AlCrNa2O4 (Pmc2_1, No. 26) by PBE => formation energy -2.2 eV atom⁻¹